Relaxed structures from a DFT study of Be on Al's site at the Al core of the 30° Shockley partial in AlAs (F-43m)

They can include metastable forms and reference structures, such as a clean host or a free molecule. Learned potentials proposed many of the starting structures, and made any amorphous part.

The defect in the dipole's cell (Al287As288Be, net moment 1 μB), relaxed in r2SCAN:
576
Lattice="21.4726 -19.6914 0.9582 20.3661 19.6914 -0.876 0 0 16.0645" pbc="T T T"
As 12.513 9.419 -0.376
Al 14.85 10.23 -0.255
Al 28.776 10.226 -0.315
As 17.218 6.143 -0.204
As 24.191 6.131 -0.173
Al 26.508 6.94 -0.23
Al 19.545 6.952 -0.171
As 19.514 9.41 -0.187
As 26.468 9.4 -0.234
Al 21.837 10.222 -0.182
As 14.876 12.695 -0.234
Al 17.21 13.51 -0.157
Al 24.15 13.496 -0.178
As 21.951 2.856 -0.089
Al 17.289 3.687 -0.136
Al 24.265 3.673 -0.115
As 21.835 12.682 -0.148
As 17.274 15.971 -0.072
As 24.17 15.957 -0.103
Al 15.239 0.416 0.04
Al 22.073 0.401 0.034
Al 19.608 16.806 -0.047
As 12.994 -0.461 0.127
Al 26.92 -2.847 0.228
Al 13.016 -2.926 0.281
As 29.341 -6.951 0.385
As 31.687 -3.597 0.374
Al 10.744 -6.313 0.464
Al 31.669 -6.085 0.476
As 10.779 -3.899 0.47
As 8.402 -7.02 0.592
Al 6.103 -2.904 0.709
Al 34.041 -2.837 0.812
As 6.148 -0.429 0.849
Al 3.909 0.443 0.954
As 41.276 -0.422 1.059
Al 38.979 0.417 1.117
As 34.242 -0.384 1.194
As 4.234 2.887 1.204
Al 6.594 3.686 1.271
As 6.653 6.147 1.373
As 32.179 3.085 1.53
Al 34.51 3.756 1.454
As 34.582 6.203 1.501
Al 8.999 6.935 1.555
Al 29.979 6.975 1.607
Al 11.346 10.263 1.61
As 11.44 2.819 1.665
As 13.707 6.139 1.71
As 29.942 9.431 1.669
As 9.597 -0.616 1.756
Al 13.765 3.68 1.785
Al 27.753 3.68 1.779
As 20.709 6.134 1.845
As 27.671 6.143 1.771
Al 23.029 6.946 1.833
Al 16.04 6.955 1.791
As 16.022 9.416 1.766
As 22.994 9.404 1.822
Al 18.352 10.228 1.819
Al 25.311 10.214 1.78
As 25.3 12.673 1.813
As 18.46 2.862 1.894
As 25.438 2.865 1.893
Al 20.781 3.677 1.906
As 18.365 12.689 1.853
Al 20.689 13.508 1.87
Al 23.059 16.803 1.933
As 23.263 -0.419 2.044
As 30.129 -0.412 1.994
Al 25.567 0.413 2.007
As 20.739 15.969 1.954
As 16.307 -0.415 2.103
Al 11.786 0.403 2.054
Al 18.611 0.409 2.057
Al 32.25 0.747 2.072
As 18.758 -16.813 2.198
Al 21.073 -15.984 2.164
As 21.143 -13.524 2.243
As 21.084 -3.69 2.183
Al 16.439 -2.873 2.211
Al 23.401 -2.872 2.186
Al 16.52 -12.689 2.301
Al 23.465 -12.705 2.253
As 16.53 -10.234 2.33
As 23.492 -10.244 2.282
Al 18.842 -9.421 2.284
Al 25.819 -9.428 2.326
As 18.823 -6.963 2.268
As 25.816 -6.965 2.299
Al 14.179 -6.17 2.349
Al 21.14 -6.147 2.251
As 14.14 -3.708 2.308
As 28.109 -3.679 2.278
Al 30.438 -2.838 2.325
Al 28.144 -6.142 2.369
Al 9.565 -3.018 2.396
As 30.495 -10.278 2.47
Al 11.89 -9.459 2.457
As 11.88 -7.008 2.495
As 32.839 -6.949 2.514
Al 7.242 -6.211 2.611
Al 35.183 -6.163 2.723
As 7.254 -3.758 2.667
Al 7.499 0.414 2.735
As 35.238 -3.699 2.804
Al 37.593 -2.888 2.901
As 2.839 -0.423 2.972
Al 0.548 0.421 3.028
As 37.813 -0.431 3.103
Al 35.53 0.411 3.178
As 7.818 2.824 3.265
As 35.659 2.877 3.421
Al 33.428 6.993 3.528
Al 10.188 3.591 3.607
Al 31.131 3.826 3.616
As 10.181 6.076 3.592
As 12.513 9.416 3.642
As 31.099 6.257 3.651
Al 12.511 6.94 3.696
Al 28.785 10.232 3.689
As 14.945 2.857 3.833
As 28.873 2.882 3.825
As 17.213 6.134 3.814
As 24.195 6.136 3.84
Al 19.541 6.948 3.846
Al 26.509 6.955 3.775
As 19.516 9.409 3.829
As 26.473 9.413 3.779
Al 14.848 10.234 3.763
Al 21.84 10.224 3.834
As 14.867 12.702 3.787
Al 24.166 13.506 3.837
As 21.956 2.86 3.922
Al 17.279 3.676 3.884
Al 24.267 3.679 3.891
As 21.847 12.687 3.867
Al 17.203 13.51 3.862
As 24.218 15.973 3.911
Al 22.099 0.406 4.04
Al 28.967 0.423 3.989
As 17.256 15.972 3.954
Al 19.589 16.803 3.974
As 19.799 -0.418 4.058
As 26.686 -0.422 4.055
Al 15.085 0.409 4.078
As 22.219 -16.81 4.167
Al 17.602 -15.985 4.218
Al 24.55 -15.982 4.178
As 17.61 -3.696 4.215
As 24.578 -3.695 4.217
Al 19.916 -2.873 4.182
As 12.748 -0.429 4.191
As 17.667 -13.523 4.295
As 24.625 -13.522 4.265
Al 19.982 -12.704 4.259
Al 26.958 -12.709 4.33
As 20 -10.242 4.29
As 26.994 -10.243 4.347
Al 15.372 -9.43 4.349
Al 22.321 -9.426 4.287
As 15.354 -6.975 4.342
As 22.307 -6.966 4.268
Al 17.662 -6.153 4.278
Al 24.631 -6.153 4.293
Al 12.957 -2.885 4.301
Al 26.901 -2.869 4.253
As 13.067 -10.255 4.438
As 29.342 -6.95 4.402
As 31.701 -3.607 4.394
Al 29.329 -9.427 4.453
Al 10.69 -6.153 4.486
Al 31.673 -6.096 4.493
As 10.645 -3.66 4.5
As 8.396 -7.002 4.605
Al 6.175 -2.902 4.721
Al 34.069 -2.869 4.813
As 6.434 -0.434 4.816
Al 4.092 0.412 4.941
As 41.205 -0.423 5.088
Al 32.232 0.69 5.055
As 34.371 -0.431 5.183
Al 38.911 0.419 5.155
As 4.264 2.87 5.212
Al 6.612 3.676 5.271
As 6.662 6.14 5.377
Al 34.576 3.762 5.462
As 34.588 6.206 5.524
As 32.265 3.035 5.626
Al 9.003 6.935 5.564
Al 11.346 10.264 5.627
As 11.397 2.789 5.707
As 13.695 6.121 5.731
Al 29.951 7.012 5.679
As 29.937 9.456 5.694
Al 13.742 3.655 5.812
Al 27.709 3.697 5.824
As 27.657 6.153 5.786
Al 16.032 6.945 5.807
Al 23.031 6.944 5.849
As 16.019 9.409 5.78
As 22.994 9.402 5.839
Al 18.35 10.224 5.834
Al 25.31 10.21 5.798
As 25.295 12.666 5.834
As 18.468 2.862 5.908
As 25.411 2.862 5.913
Al 20.787 3.676 5.921
As 20.712 6.133 5.86
As 18.366 12.686 5.865
Al 20.691 13.507 5.882
Al 23.064 16.807 5.934
As 30.236 -0.379 5.982
Al 18.626 0.409 6.041
Al 25.53 0.408 6.048
As 20.744 15.969 5.96
As 16.328 -0.421 6.056
As 23.235 -0.424 6.073
As 18.738 -16.812 6.216
Al 21.059 -15.983 6.182
As 21.078 -3.692 6.206
Al 16.44 -2.877 6.21
Al 23.394 -2.876 6.207
As 21.136 -13.523 6.261
Al 16.529 -12.686 6.32
Al 23.459 -12.7 6.271
As 23.49 -10.239 6.298
Al 18.843 -9.421 6.304
Al 25.819 -9.425 6.345
As 18.821 -6.963 6.291
As 25.819 -6.961 6.316
Al 14.185 -6.173 6.349
Al 21.137 -6.15 6.271
As 14.142 -3.715 6.286
As 28.12 -3.67 6.293
Al 30.451 -2.82 6.335
Al 11.658 0.389 6.273
As 16.53 -10.232 6.352
Al 11.894 -9.459 6.445
As 11.883 -7.01 6.442
Al 28.149 -6.137 6.387
As 30.496 -10.279 6.484
As 32.837 -6.948 6.536
Al 7.239 -6.225 6.638
Al 9.537 -3.015 6.633
Al 35.177 -6.152 6.748
As 7.232 -3.776 6.721
As 35.219 -3.684 6.847
Al 37.574 -2.876 6.927
As 2.865 -0.416 6.916
Al 0.565 0.421 6.996
Al 7.367 0.438 6.959
As 37.731 -0.414 7.148
As 9.54 -0.608 7.256
Al 35.429 0.451 7.278
As 7.779 2.859 7.302
As 35.651 2.9 7.465
Al 10.165 3.609 7.637
As 10.173 6.088 7.611
Al 33.426 7.004 7.556
Al 31.11 3.767 7.683
As 31.11 6.214 7.666
Al 12.508 6.943 7.712
As 12.513 9.419 7.658
Al 28.773 10.228 7.72
As 14.97 2.86 7.847
As 28.847 2.89 7.839
As 17.219 6.143 7.829
Al 26.502 6.945 7.808
As 19.516 9.409 7.846
As 26.466 9.402 7.799
Al 14.849 10.234 7.777
As 14.873 12.7 7.799
As 21.949 2.855 7.945
Al 17.291 3.687 7.897
Al 24.261 3.675 7.923
As 24.189 6.131 7.861
Al 19.546 6.951 7.862
Al 21.838 10.221 7.851
As 21.836 12.681 7.884
Al 17.208 13.513 7.874
Al 24.151 13.495 7.854
As 24.17 15.956 7.93
As 26.726 -0.412 8.048
Al 29.019 0.448 7.961
As 17.269 15.974 7.96
Al 19.604 16.808 7.984
As 19.762 -0.416 8.083
Al 15.241 0.416 8.073
Al 22.072 0.4 8.069
As 22.222 -16.811 8.174
Al 17.6 -15.985 8.247
Al 24.555 -15.985 8.182
As 17.591 -3.69 8.233
As 24.584 -3.691 8.232
Al 19.902 -2.871 8.2
As 12.995 -0.461 8.16
As 17.666 -13.523 8.316
As 24.627 -13.525 8.272
Al 19.981 -12.704 8.279
Al 26.963 -12.719 8.34
As 20.003 -10.243 8.307
Al 22.322 -9.426 8.305
As 22.311 -6.966 8.284
Al 17.651 -6.149 8.297
Al 24.634 -6.15 8.309
Al 13.017 -2.926 8.313
Al 26.906 -2.862 8.267
As 26.994 -10.252 8.362
Al 15.362 -9.425 8.369
As 15.338 -6.967 8.362
As 29.339 -6.954 8.419
As 31.69 -3.602 8.414
As 13.048 -10.232 8.456
Al 29.328 -9.431 8.469
Al 10.745 -6.312 8.497
Al 31.668 -6.088 8.511
As 10.78 -3.899 8.502
As 8.403 -7.019 8.625
Al 6.104 -2.906 8.742
Al 34.043 -2.812 8.856
As 6.148 -0.431 8.881
Al 3.909 0.443 8.986
As 41.259 -0.419 9.085
Al 38.954 0.415 9.146
As 34.191 -0.367 9.239
As 4.234 2.886 9.236
Al 6.594 3.686 9.303
As 6.652 6.147 9.405
Al 34.535 3.755 9.511
As 34.582 6.203 9.545
Al 8.998 6.935 9.587
Al 11.345 10.266 9.643
As 11.441 2.819 9.698
As 32.229 3.034 9.682
As 13.707 6.14 9.742
Al 29.961 6.997 9.704
As 29.941 9.446 9.71
As 9.597 -0.616 9.789
Al 13.765 3.68 9.818
As 27.665 6.142 9.809
Al 16.04 6.956 9.823
As 16.022 9.418 9.797
Al 25.312 10.214 9.818
As 25.3 12.672 9.846
As 18.464 2.862 9.929
As 25.426 2.859 9.936
Al 20.785 3.676 9.945
Al 27.731 3.683 9.884
As 20.711 6.133 9.879
Al 23.031 6.945 9.872
As 22.995 9.403 9.856
Al 18.352 10.23 9.851
As 18.363 12.691 9.884
Al 20.688 13.509 9.902
As 30.088 -0.426 9.98
As 20.737 15.971 9.985
Al 23.058 16.803 9.964
As 16.31 -0.414 10.137
As 23.26 -0.421 10.08
Al 11.787 0.403 10.087
Al 18.615 0.409 10.092
Al 25.566 0.405 10.056
As 18.744 -16.815 10.236
Al 21.063 -15.987 10.197
As 21.081 -3.691 10.216
Al 16.44 -2.872 10.244
Al 23.398 -2.875 10.222
As 21.138 -13.527 10.277
Al 16.522 -12.689 10.339
Al 23.462 -12.708 10.286
As 23.489 -10.247 10.315
Al 18.842 -9.421 10.318
As 18.822 -6.963 10.301
As 25.81 -6.971 10.332
Al 21.138 -6.148 10.285
As 14.141 -3.707 10.341
As 28.097 -3.69 10.312
Al 30.418 -2.829 10.35
As 16.53 -10.234 10.364
Al 25.816 -9.432 10.359
Al 14.181 -6.168 10.384
Al 28.138 -6.148 10.403
Al 9.565 -3.019 10.429
Al 32.211 0.69 10.362
As 30.495 -10.278 10.502
Al 11.895 -9.456 10.499
As 11.881 -7.006 10.529
As 32.838 -6.946 10.549
Al 7.244 -6.215 10.647
As 7.255 -3.761 10.7
Al 35.181 -6.154 10.757
As 35.235 -3.692 10.843
Al 7.499 0.413 10.767
Al 37.589 -2.881 10.935
As 2.834 -0.423 11
As 37.806 -0.426 11.136
Al 0.541 0.42 11.054
Al 35.506 0.388 11.231
As 7.818 2.824 11.297
As 35.642 2.863 11.484
Al 10.188 3.592 11.639
As 10.181 6.076 11.624
Al 33.425 6.99 11.581
As 31.102 6.246 11.707
Al 12.511 6.941 11.728
As 12.512 9.418 11.674
Al 28.788 10.227 11.742
Al 31.169 3.808 11.776
As 17.213 6.135 11.845
Al 26.514 6.951 11.829
As 26.475 9.41 11.815
Al 14.847 10.236 11.794
As 14.867 12.702 11.818
As 14.945 2.857 11.866
As 28.897 2.864 11.875
Al 17.279 3.676 11.917
Al 24.276 3.675 11.946
As 24.199 6.133 11.877
Al 19.541 6.949 11.879
As 19.516 9.409 11.861
Al 21.839 10.225 11.867
As 21.846 12.688 11.898
Al 17.202 13.512 11.894
Al 24.165 13.507 11.87
As 24.217 15.974 11.942
Al 29.002 0.394 12.029
As 21.962 2.859 11.962
As 17.256 15.973 11.985
Al 19.587 16.804 12.005
As 19.804 -0.417 12.094
As 26.699 -0.42 12.095
Al 15.086 0.408 12.111
Al 22.106 0.405 12.081
As 22.216 -16.81 12.197
Al 24.548 -15.983 12.209
As 17.61 -3.695 12.248
Al 19.917 -2.873 12.216
As 12.748 -0.429 12.223
Al 17.58 -15.992 12.262
As 17.663 -13.528 12.331
As 24.624 -13.523 12.297
Al 19.977 -12.707 12.293
As 19.999 -10.245 12.323
Al 22.319 -9.427 12.32
As 22.306 -6.968 12.301
Al 17.662 -6.153 12.312
Al 24.63 -6.154 12.326
As 24.576 -3.697 12.251
Al 12.958 -2.885 12.334
Al 26.898 -2.865 12.287
Al 26.958 -12.708 12.362
As 26.994 -10.243 12.38
Al 15.372 -9.431 12.385
As 15.355 -6.976 12.375
As 29.344 -6.947 12.434
As 31.703 -3.588 12.42
As 13.068 -10.256 12.475
Al 29.329 -9.424 12.486
Al 10.69 -6.154 12.522
Al 31.672 -6.076 12.523
As 10.645 -3.661 12.533
As 8.397 -7.006 12.643
Al 6.174 -2.902 12.753
As 6.432 -0.434 12.847
Al 34.076 -2.837 12.854
Al 4.09 0.413 12.971
Al 32.276 0.75 12.97
As 41.21 -0.422 13.119
Al 38.916 0.418 13.183
As 4.264 2.87 13.242
As 34.403 -0.428 13.272
Al 6.612 3.676 13.302
As 6.662 6.141 13.409
Al 34.497 3.746 13.516
As 34.586 6.197 13.567
Al 9.003 6.936 13.596
As 11.396 2.789 13.738
As 29.942 9.432 13.737
Al 11.345 10.268 13.657
As 32.214 3.039 13.826
Al 13.741 3.655 13.843
As 13.695 6.121 13.762
As 27.67 6.14 13.823
Al 16.031 6.945 13.838
Al 29.98 6.976 13.769
As 16.019 9.408 13.811
Al 25.311 10.21 13.833
As 18.467 2.862 13.94
Al 27.764 3.676 13.904
As 20.712 6.133 13.892
Al 23.032 6.944 13.883
As 22.994 9.402 13.871
Al 18.35 10.224 13.866
As 18.366 12.686 13.896
As 25.294 12.667 13.866
Al 20.69 13.508 13.914
As 30.292 -0.353 14.028
As 25.443 2.863 13.957
Al 20.786 3.676 13.955
As 20.744 15.97 13.991
Al 23.064 16.808 13.966
As 16.328 -0.422 14.088
As 23.253 -0.421 14.113
Al 18.626 0.409 14.074
Al 25.555 0.41 14.092
As 18.74 -16.813 14.249
Al 21.058 -15.983 14.213
As 21.081 -3.691 14.239
Al 16.439 -2.878 14.243
Al 23.398 -2.873 14.241
As 21.137 -13.523 14.293
Al 23.459 -12.699 14.303
As 23.491 -10.238 14.331
Al 18.841 -9.421 14.337
As 18.822 -6.963 14.324
As 25.82 -6.96 14.348
Al 21.138 -6.148 14.304
As 14.142 -3.716 14.318
As 28.125 -3.666 14.321
Al 11.657 0.389 14.305
Al 16.519 -12.691 14.355
As 16.53 -10.234 14.386
Al 25.819 -9.423 14.377
Al 14.184 -6.175 14.383
Al 28.15 -6.13 14.416
Al 30.448 -2.782 14.353
As 30.496 -10.277 14.515
Al 11.891 -9.464 14.485
As 11.883 -7.014 14.476
As 32.836 -6.943 14.564
Al 7.238 -6.224 14.672
Al 9.537 -3.015 14.665
Al 35.178 -6.155 14.781
As 7.231 -3.775 14.753
As 35.226 -3.691 14.876
As 2.867 -0.415 14.948
Al 37.579 -2.875 14.961
Al 0.569 0.421 15.027
Al 7.366 0.438 14.99
As 37.771 -0.418 15.194
As 9.539 -0.607 15.288
Al 35.481 0.458 15.291
As 7.779 2.859 15.334
As 35.659 2.906 15.493
As 10.173 6.088 15.642
Al 33.373 6.973 15.583
Al 10.165 3.609 15.669
Be 31.11 3.769 15.706
As 31.118 6.056 15.707
Al 12.508 6.943 15.743
As 14.968 2.859 15.878
As 29.007 2.949 15.877
Al 29.071 0.513 15.974
As 19.763 -0.416 16.115
As 26.777 -0.394 16.093
As 22.226 -16.81 16.204
Al 24.558 -15.984 16.213
Al 19.902 -2.872 16.232
Al 17.6 -15.982 16.278
As 17.67 -13.521 16.347
As 24.628 -13.524 16.304
Al 19.982 -12.701 16.31
As 20.006 -10.24 16.339
Al 22.325 -9.422 16.337
As 22.316 -6.961 16.317
Al 17.648 -6.152 16.329
Al 24.639 -6.142 16.34
As 17.591 -3.692 16.266
As 24.596 -3.682 16.265
Al 26.964 -12.718 16.371
As 26.996 -10.25 16.394
Al 15.352 -9.435 16.4
As 15.336 -6.974 16.394
As 13.042 -10.252 16.489
Al 29.329 -9.429 16.5
